Q: What does RPBE on rescaled rev-vdW-DF2 geometries give for a single Cu-for-Rh substitution in the uppermost atomic plane of Rh(100) (remark: the same calculation in rev-vdW-DF2 missed its lab check on pure metals)?
A: The ΔE_sub (Cu from Cu(s), Rh to Rh(s)) is -0.15 eV and the seg. energy (ref. like site at depth 3.7 Å, negative favors this site) is -0.50 eV.

Q: What does rev-vdW-DF2 give for Si-terminated CoSi2(111) with one Co atom 3.8 Å below the surface replaced by O (O displaced from the lattice site after relaxation) (remark: this method missed its lab check on pure metals; the thin clean slab is slightly more stable with its upper planes slid)?
A: The substitutional incorporation energy of O from H2O gas, with H2 released and the displaced Co placed in ferromagnetic solid Co is 1.95 eV.

Q: What does RPBE on rescaled rev-vdW-DF2 geometries give for Mo in place of one Si atom in the top plane of the Si-terminated hexagonal MoSi2(10-11) surface (remark: the same calculation in rev-vdW-DF2 missed its lab check on pure metals)?
A: The ΔE_sub (Mo from Mo(s), Si to Si(s)) is 1.65 eV and the seg. energy (ref. like site at depth 4.5 Å, negative favors this site) is -0.58 eV.

Task: estimate the BEEF-vdW on rescaled rev-vdW-DF2 geometries result for a substitutional In impurity at a lattice site 3.0 Å beneath the (10-10) surface of Ru (remark: the same calculation in rev-vdW-DF2 missed its lab check on pure metals).
Answer: ΔE_sub (In from InH3(g) − 3/2 H2(g), Ru to Ru(s)) -0.82 eV and seg. energy (ref. like site at depth 4.6 Å, negative favors this site) 0.12 eV